DFT results

PET-OMat-S (machine-learned potential) gives orthorhombic NbTiN2 (No. 51) a shear modulus (Hill average) of 142.3 GPa, a Young's modulus (Hill average) of 365.5 GPa, a Poisson's ratio (Hill average) of 0.284, a longitudinal speed of sound in a polycrystal of 8.326 km/s, a transverse speed of sound in a polycrystal of 4.573 km/s and an elastic Debye temperature of 697.7 K. PET-OMat-S (machine-learned potential) gives tetragonal SnCaBa (No. 129) a shear modulus (Hill average) of 14.73 GPa, a Young's modulus (Hill average) of 36.64 GPa, an elastic constant C11 of 46.31 GPa, an elastic constant C12 of 6.93 GPa, an elastic constant C13 of 16.82 GPa and an elastic constant C33 of 41.08 GPa. PET-MAD-S 1.6 (machine-learned potential) predicts that rhombohedral BaNa4P2 (No. 166) has a shear modulus (Hill average) of 20.85 GPa, a Young's modulus (Hill average) of 51.11 GPa, an elastic constant C11 of 67.98 GPa, an elastic constant C12 of 22.03 GPa, an elastic constant C13 of 11.93 GPa and an elastic constant C33 of 55.26 GPa. PBEsol gives t-VLaO4 a shear modulus (Hill average) of 34.84 GPa, a Young's modulus (Hill average) of 95.04 GPa, an elastic constant C11 of 199.1 GPa, an elastic constant C12 of 38.58 GPa, an elastic constant C13 of 78.01 GPa and an elastic constant C33 of 297.0 GPa. rVV10 predicts that triclinic CuC2NH2I (No. 2) has a shear modulus (Hill average) of 6.82 GPa, a Young's modulus (Hill average) of 18.26 GPa, a highest zone-centre vibration of the computed cell of 3095 cm⁻¹ and a Poisson's ratio (Hill average) of 0.339. HSE06 predicts that hexagonal AuAgRb2Te2 (No. 187) has a shear modulus (Hill average) of 15.01 GPa, a Young's modulus (Hill average) of 37.86 GPa, an elastic constant C11 of 71.46 GPa, an elastic constant C12 of 32.57 GPa, an elastic constant C13 of 9.08 GPa and an elastic constant C33 of 28.70 GPa. PET-MAD-S 1.6 (machine-learned potential) gives K3NaN4I2 (Cm) a shear modulus (Hill average) of 6.92 GPa, a Young's modulus (Hill average) of 17.78 GPa, a Poisson's ratio (Hill average) of 0.284, a longitudinal speed of sound in a polycrystal of 2.879 km/s, a transverse speed of sound in a polycrystal of 1.581 km/s and an elastic Debye temperature of 174.9 K. MACE-MPA-0 (machine-learned potential) predicts that B3AlN3As (Pm) (remark: doubtful: it relaxed to a cell whose proportions differ from the given one's by over 8%) has a shear modulus (Hill average) of 49.59 GPa, a Young's modulus (Hill average) of 130.4 GPa, a highest zone-centre vibration of the computed cell of 918.9 cm⁻¹, a Poisson's ratio (Hill average) of 0.315, a longitudinal speed of sound in a polycrystal of 7.345 km/s and a transverse speed of sound in a polycrystal of 3.816 km/s. PET-MAD-S 1.6 (machine-learned potential) predicts that Y2CuPd (Fm-3m) has a shear modulus (Hill average) of 32.13 GPa, a Young's modulus (Hill average) of 84.75 GPa, an elastic constant C11 of 123.6 GPa, an elastic constant C12 of 55.35 GPa, an elastic constant C44 of 30.85 GPa and a Poisson's ratio (Hill average) of 0.319. SevenNet-0 (machine-learned potential) predicts that tetragonal Al2Co3V (No. 123) has a shear modulus (Hill average) of 59.16 GPa, a Young's modulus (Hill average) of 161.0 GPa, an elastic constant C11 of 219.3 GPa, an elastic constant C12 of 179.7 GPa, an elastic constant C13 of 171.3 GPa and an elastic constant C33 of 255.7 GPa. PET-OMAD-S (machine-learned potential) gives tetragonal AlPtRuTi (No. 99) a shear modulus (Hill average) of 88.84 GPa, a Young's modulus (Hill average) of 232.5 GPa, an elastic constant C11 of 285.2 GPa, an elastic constant C12 of 173.8 GPa, an elastic constant C13 of 138.3 GPa and an elastic constant C33 of 353.1 GPa. PET-MAD-S 1.6 (machine-learned potential) predicts that monoclinic PbK3Se3 (No. 12) has a shear modulus (Hill average) of 7.57 GPa, a Young's modulus (Hill average) of 19.55 GPa, a highest zone-centre vibration of the computed cell of 209.2 cm⁻¹, a Poisson's ratio (Hill average) of 0.291, a longitudinal speed of sound in a polycrystal of 2.623 km/s and a transverse speed of sound in a polycrystal of 1.425 km/s.